First-principles data

- orthorhombic Be1 Cr1 O3 (Pmn2_1, No. 31), compare: mixture: DFT (LDA) LDA equilibrium volume 8.11 Å^3/atom, E_f (LDA) -2.522 eV per atom, highest LDA on-site magnetic moment 1.64 μB